First-principles data

Calculations on Ga-site-doped GaSb (F-43m) with 5.5×10²⁰ Tl atoms per cm³ (3.12% of that sublattice) (periodically repeated neutral impurity, at the pure host's r2SCAN+rVV10 lattice constants, SOC not included) with TASK on r2SCAN geometries (remark: not checked against measurements) yield a conduction-band velocity normalised to the undoped value, after correction for supercell folding, at the energy to which one electron per dopant would fill the band of 1, a fraction of spectral weight remaining in the unfolded conduction band at the one-electron-per-dopant filling level of 97 %, a Tl-projected weight of the conduction band at the E_F expected for one electron per dopant of 2.9 % and a replaced-atom character of the undoped conduction band at the energy corresponding to a filling of one electron per dopant of 1.5 %.
Calculations on BP (F-43m) with Ge on 6.25% of the P sites (2.7×10²¹ cm⁻³) (periodic array of neutral dopants, at the undoped r2SCAN lattice, no spin-orbit coupling) with DFT (r2SCAN) (remark: not checked against measurements) yield a Fermi velocity relative to that of the undoped band, corrected for supercell zone folding of 0.98, a spectral weight of the band crossing E_F after unfolding of 76 %, a Ge-derived fraction of the band at the Fermi level E_F of 11 % and a wavefunction weight of the undoped band on the replaced atom at k_F of 3.6 %.
With DFT (r2SCAN), we obtain for InAlP₂ (P-4m2) with 3.12% of the P sites occupied by Te (6.8×10²⁰ cm⁻³) (non-SOC calculation, ordered alloy host at its undoped r2SCAN lattice constants, periodic neutral impurity array) (remark: not checked against measurements) a Fermi velocity relative to that of the undoped band, corrected for supercell zone folding of 1, a spectral weight of the band crossing E_F after unfolding of 91 %, a Te-derived fraction of the band at the Fermi level E_F of 2.2 % and a wavefunction weight of the undoped band on the replaced atom at k_F of 1.2 %.
Calculations on molybdenum-doped In₂O₃ (Ia-3) containing 4.8×10²⁰ cm⁻³ of substitutional Mo_In (1.56% of that sublattice) (periodic neutral impurity centers of point group -3, first coordination shell of 6 O, pristine r2SCAN lattice vectors, non-SOC calculation) with TASK on r2SCAN geometries (remark: not checked against measurements; another form is close in energy, and other methods may prefer it; dopant states pin the Fermi level, so the carrier count is an estimate) yield a conduction-band velocity normalised to the undoped value, after correction for supercell folding, at the energy to which one electron per dopant would fill the band of 0.98, a fraction of spectral weight remaining in the unfolded conduction band at the one-electron-per-dopant filling level of 98 %, a Mo-projected weight of the conduction band at the E_F expected for one electron per dopant of 0.8 % and a replaced-atom character of the undoped conduction band at the energy corresponding to a filling of one electron per dopant of 0.9 %.
Calculations on InGaZnO₄:V (R3m, 11.1% substitution on the Ga site, [V] = 1.4×10²¹ cm⁻³) (layered Ga/Zn ordering, periodically repeated neutral impurities of C_s symmetry, r2SCAN lattice of the pure host crystal, spin-orbit coupling not included) with LAK on r2SCAN geometries (remark: not checked against measurements; another form is close in energy, and other methods may prefer it) yield a conduction-band velocity normalised to the undoped value, after correction for supercell folding, at the energy to which one electron per dopant would fill the band of 0.89, a fraction of spectral weight remaining in the unfolded conduction band at the one-electron-per-dopant filling level of 83 %, a V-projected weight of the conduction band at the E_F expected for one electron per dopant of 11 % and a replaced-atom character of the undoped conduction band at the energy corresponding to a filling of one electron per dopant of 1.9 %.
With DFT (r2SCAN), we obtain for the F-43m phase of AlP with S-for-P substitution at 6.25% of the P positions (doping level 1.5×10²¹ cm⁻³) (non-SOC calculation, ordered array of neutral impurities, host at its undoped r2SCAN lattice constants) (remark: not checked against measurements) a Fermi velocity relative to that of the undoped band, corrected for supercell zone folding of 1.01, a spectral weight of the band crossing E_F after unfolding of 95 %, a S-derived fraction of the band at the Fermi level E_F of 4.1 % and a wavefunction weight of the undoped band on the replaced atom at k_F of 2.7 %.
Calculations on β-Ga₂O₃ (space group C2/m) doped with 6.3×10²⁰ cm⁻³ Pb substituting for 1.67% of the Ga (neutral dopants periodically arranged on C_s sites with 6-fold oxygen coordination, undoped lattice constants from r2SCAN, SOC omitted) with TASK on r2SCAN geometries (remark: not checked against measurements; another form is close in energy, and other methods may prefer it) yield a conduction-band velocity normalised to the undoped value, after correction for supercell folding, at the energy to which one electron per dopant would fill the band of 0.96, a fraction of spectral weight remaining in the unfolded conduction band at the one-electron-per-dopant filling level of 89 %, a Pb-projected weight of the conduction band at the E_F expected for one electron per dopant of 1.7 % and a replaced-atom character of the undoped conduction band at the energy corresponding to a filling of one electron per dopant of 0.9 %.
With HSE06 on r2SCAN+rVV10 geometries, we obtain for 2H-WSe2 (P63/mmc) with Os on 4.17% of the W sites (6.7×10²⁰ cm⁻³) (bulk layered crystal, periodic array of neutral dopants, at the undoped r2SCAN+rVV10 lattice, site symmetry mm2, no spin-orbit coupling) (remark: not checked against measurements) a conduction-band velocity normalised to the undoped value, after correction for supercell folding, at the energy to which one electron per dopant would fill the band of 1.02, a fraction of spectral weight remaining in the unfolded conduction band at the one-electron-per-dopant filling level of 74 %, an Os-projected weight of the conduction band at the E_F expected for one electron per dopant of 6.1 % and a replaced-atom character of the undoped conduction band at the energy corresponding to a filling of one electron per dopant of 3.2 %.
Calculations on InGaZnO4 (R3m) with B on 6.25% of the In sites (7.7×10²⁰ cm⁻³) (crystal with Ga and Zn in separate layers, periodic array of neutral dopants, at the undoped r2SCAN lattice, site symmetry 3m, no spin-orbit coupling) with TASK on r2SCAN geometries (remark: not checked against measurements; another form is close in energy, and other methods may prefer it) yield a conduction-band velocity normalised to the undoped value, after correction for supercell folding, at the energy to which one electron per dopant would fill the band of 0.97, a fraction of spectral weight remaining in the unfolded conduction band at the one-electron-per-dopant filling level of 95 %, a B-projected weight of the conduction band at the E_F expected for one electron per dopant of 0.4 % and a replaced-atom character of the undoped conduction band at the energy corresponding to a filling of one electron per dopant of 1.7 %.
With LAK on r2SCAN geometries, we obtain for ZnO (P63mc) with Ta on 1.39% of the Zn sites (5.9×10²⁰ cm⁻³) (periodic array of neutral dopants, at the undoped r2SCAN lattice, site symmetry 3m, no spin-orbit coupling) (remark: not checked against measurements; another form is close in energy, and other methods may prefer it) a Fermi velocity relative to that of the undoped band, corrected for supercell zone folding of 0.89, a spectral weight of the band crossing E_F after unfolding of 76 %, a Ta-derived fraction of the band at the Fermi level E_F of 0.9 % and a wavefunction weight of the undoped band on the replaced atom at k_F of 0.7 %.